Computed values

rev-vdW-DF2 predicts that the band of the wag of GeH2 bonded to Ge (mixed with the rock of GeH2 bonded to Ge; the lower in wavenumber of 2 such; one mode per cell) at the reacting site after the step Ge2H6(g) → Ge2H5* + H* (at the two atoms of one dimer (bare Si and bare Ge)) on clean Si(001)-(2×1) surface (2.4 nm² cell) (remark: not checked against measurements; the product may have lower forms) has an infrared intensity (per cell, field normal to the surface) of 14 km/mol.
rev-vdW-DF2 gives the band of the twist of NH2 bonded to Hf and Si (mixed with the wag of NH2 bonded to Hf and Si; the higher in wavenumber of 2 such; one mode per cell) at the reacting site before the step N-H* + N-Hf(NH2)3* → (N)2Hf(NH2)2* + NH3 (earlier: HfCl4 binds at N-H and loses Cl as HCl, then NH3 replaces the grafted group's Cl with NH2, releasing HCl (three times)) on β-Si₃N₄(0001) surface terminated with 6.0 NH₂ and 6.0 NH per nm² (1.5 nm² cell) (remark: not checked against measurements) an infrared intensity (per cell, field normal to the surface) of 1.7 km/mol.
rev-vdW-DF2 gives the band of the rock of CH3 bonded to three Ru (6 modes per cell) at the reacting site after the step AlMe2* → AlMe* + Me* (earlier: AlMe3 monomer dissociates at its bond to Me) on bare Ru(0001) (1.0 nm² cell) (remark: not checked against measurements; one Me had left the Al atom beforehand, which the equation doesn't show; the product may have lower forms) an infrared intensity (per cell, field normal to the surface) of 0.0 km/mol.
rev-vdW-DF2 predicts that the band of the Hf-O stretch of O bonded to Al and Hf (mixed with the Al-O stretch of O bonded to Al and Hf; one mode per cell) at the reacting site after the step Al-O-H* + HfCl4 → Al-O-HfCl3* + HCl (earlier: AlMe3 monomer binds at O-H and loses Me as CH4, then H2O replaces the grafted group's Me with OH, releasing CH4 (twice)) on Q³ α-cristobalite SiO₂(101) surface (4.9 SiOH nm⁻²) (1.6 nm² cell) (remark: not checked against measurements; the product may have lower forms) has an infrared intensity (per cell, field normal to the surface) of 49 km/mol.